DFT results

At the r²SCAN level, Ba$_{2}$Mg$_{3}$F$_{10}$ [C2/m, no. 12] shows a calculated band gap of 8.20 eV.
According to HSE, PdF$_{4}$ [Fdd2, no. 43] has a calculated band gap of 2.99 eV.
At the r²SCAN level, ScTaN [P4/nmm] shows a calculated band gap of 0.00 eV.
At the HSE level, TiPtSi [F$\bar{4}$3m, no. 216] shows a calculated band gap of 1.68 eV.
At the r²SCAN level, Sc2Ti5Al13 [P4/mmm] shows a calculated band gap of 0.00 eV.
At the HSE level, Cd$_{2}$(CO$_{3}$)F$_{2}$ [Pbcn, no. 60] shows a calculated band gap of 4.13 eV.
According to r²SCAN, Ni$_{16}$Pt$_{15}$AuGe$_{7}$Si$_{24}$B [P1, no. 1] has a calculated band gap of 0.00 eV.
According to HSE06 with spin-orbit coupling, ZnBe$_{3}$Te$_{4}$ [Pmn2$_{1}$, no. 31] has a calculated band gap of 2.28 eV.
At the HSE level, Ca$_{5}$Al$_{2}$Si$_{2}$N$_{8}$ [Pbcn, no. 60] shows a calculated band gap of 4.01 eV.
According to r2SCAN+rVV10, LaReO$_{4}$F$_{2}$ [P2$_{1}$/c, no. 14] has a calculated band gap of 4.27 eV.
At the r²SCAN level, Ba$_{4}$La$_{16}$Ni$_{20}$Sn$_{37}$Sb$_{3}$ [Cm, no. 8] shows a calculated band gap of 0.00 eV.
According to HSE, half-Heusler ZrPtSn has a calculated band gap of 1.30 eV.
At the r²SCAN level, ZrN [P63/mmc] shows a calculated band gap of 0.00 eV. In the lab, ZrN (phase not stated) shows a band gap of 0 eV (metallic, no gap).
According to HSE, Bi$_{2}$SF$_{4}$ [C2/m, no. 12] has a calculated band gap of 2.93 eV.
At the r²SCAN level, CsLaIrSi$_{4}$ [Cmcm, no. 63] shows a calculated band gap of 0.00 eV.
According to HSE, Ge$_{5}$SeS$_{4}$ [C2/m, no. 12] has a calculated band gap of 0.14 eV.
According to r²SCAN, Na$_{4}$CuCl$_{5}$ [C2/m, no. 12] has a calculated band gap of 3.48 eV.
At the an optimally tuned hybrid level, MgBe12C5N2 [P-3m1] shows a calculated band gap of 2.46 eV.
At the HSE level, Ba$_{2}$SnO$_{3}$ [P2$_{1}$/c, no. 14] shows a calculated band gap of 3.10 eV.
At the r2SCAN+rVV10 level, ScHf$_{6}$N$_{8}$ [Fm$\bar{3}$m, no. 225] shows a calculated band gap of 0.00 eV.
At the HSE level, Tl$_{3}$NdSe$_{3}$ [P2$_{1}$/m, no. 11] (remark: 4f levels left out) shows a calculated band gap of 1.51 eV.
According to r²SCAN, Sr$_{2}$Zr$_{3}$N$_{5}$ [P6$_{3}$/mmc, no. 194] has a calculated band gap of 0.00 eV.
According to r²SCAN, PbCu$_{12}$Be$_{5}$Ge$_{6}$Se$_{24}$ [C2, no. 5] has a calculated band gap of 0.36 eV.
At the r2SCAN+U level, Zn2Mn3O8 [R-3m] shows a calculated band gap of 1.36 eV.